triclinic Cd5Zn2S7 [P1], Al_Cd defect (site 5 of 5), 1 in every 10 substituted | hybrid DFT (HSE06) (remark: doubtful: it includes the strain energy of another functional's geometry) | energy of substitution: 0.40 eV
AlB2-type zirconium diboride [P6/mmm], Br_B defect, 1 in every 16 substituted | hybrid DFT (HSE06) (remark: doubtful: it includes the strain energy of another functional's geometry) | energy of substitution: 9.13 eV
chalcopyrite-type CuPN2, Ir_Cu defect, 1 in every 10 substituted | AM05 (remark: doubtful: it includes the strain energy of another functional's geometry) | energy of substitution: 3.69 eV
monoclinic MgZnSnO4 [Cm], S_O defect (site 5 of 6), 1 in every 16 substituted | optB88-vdW (remark: doubtful: it includes the strain energy of another functional's geometry) | energy of substitution: 3.27 eV
orthorhombic Y5Ni2Te [Fmmm], Br_Te defect, 1 in every 4 substituted | DFT (LDA) (remark: doubtful: it includes the strain energy of another functional's geometry) | energy of substitution: 0.58 eV
monoclinic InAl2B2As5 [Cm], Cd_Al defect (site 2 of 2), 1 in every 6 substituted | r2SCAN+SOC | energy of substitution: 1.58 eV
orthorhombic La2CuZn4Ga3 [C222], Li_Zn defect (site 3 of 3), 1 in every 12 substituted | DFT (PBEsol) | energy of substitution: 0.56 eV
monoclinic CaGeP2O8 [C2/c], Bi_Ge defect, 1 in every 4 substituted | hybrid DFT (HSE06) | energy of substitution: 3.78 eV
tetragonal AgCd2AlS4 [I-42m], Hg_Al defect, 1 in every 4 substituted | r2SCAN+D3(BJ)-ATM | energy of substitution: 4.02 eV
tetragonal Cu3AsS4 [I-42m], In_Cu defect (site 1 of 2), 1 in every 12 substituted | r2SCAN+D4 | energy of substitution: 0.35 eV
monoclinic Ga7P6As [Cm], Te_P defect (site 4 of 6), 1 in every 12 substituted | DFT (PBEsol) (remark: doubtful: it relaxed to a cell whose proportions differ from the given one's by over 8%) | energy of substitution: 1.39 eV
hexagonal Ca5Ir3O12 [P-62m], Co_Ir defect, 1 in every 6 substituted | DFT (LDA) (remark: doubtful: it includes the strain energy of another functional's geometry) | energy of substitution: 0.91 eV
orthorhombic perovskite zinc metagermanate, In_Zn defect, 1 in every 8 substituted | DFT (PBEsol) (remark: doubtful) | energy of substitution: 1.01 eV
monoclinic GeSiC3 [Cm], P_C defect (site 6 of 6), 1 in every 18 substituted | DFT (PBEsol) | energy of substitution: -0.66 eV
tetragonal Mg4Pd3In [P4/mmm], Ag_Mg defect, 1 in every 16 substituted | MACE-MPA-0 (machine-learned potential) | energy of substitution: 0.67 eV
monoclinic ScIn4Ga3N8 [Cm], Cd_In defect (site 2 of 4), 1 in every 8 substituted | SevenNet-0 (machine-learned potential) | energy of substitution: 1.55 eV
PdTl2F6 [Fm-3m], Ge substituting for Tl, 1 in 8 | DFT (LDA) (remark: doubtful: it includes the strain energy of another functional's geometry) | energy of substitution: 0.74 eV
cubic Ti2CoCu [Fm-3m], Ni_Cu defect, 1 in every 8 substituted | AM05 (remark: doubtful: it includes the strain energy of another functional's geometry) | energy of substitution: -0.69 eV
trigonal Zr6SiSb2 [P31m], Ta_Zr defect (12-fold site), 1 in every 18 substituted | WC (remark: doubtful: it includes the strain energy of another functional's geometry) | energy of substitution: 0.93 eV
hexagonal HfFe6Ge4Si2 [P6/mmm], Zn_Fe defect, 1 in every 18 substituted | SevenNet-0 (machine-learned potential) | energy of substitution: 0.77 eV
tetragonal nickel aluminate [I4_1/amd], Be_Al defect, 1 in every 8 substituted | DFT (r2SCAN) | energy of substitution: 2.47 eV
orthorhombic YRhPtSi2 [Cmme], Lu_Y defect, 1 in every 6 substituted | DFT (PBEsol) | energy of substitution: 0.38 eV
triclinic Ga2PAs [P1], Ge_Ga defect (site 3 of 4), in-plane biaxial strain of +2%, (010) orientation (pseudocubic {110}), 1-in-16 substitution | DFT (PBEsol) (remark: doubtful) | energy of substitution: 1.37 eV
La3MnGaSe7 [P63], Te substituting for Se (site 2 of 3), 1 in 28 | hybrid DFT (HSE06) (remark: not the ground state) | energy of substitution: 0.80 eV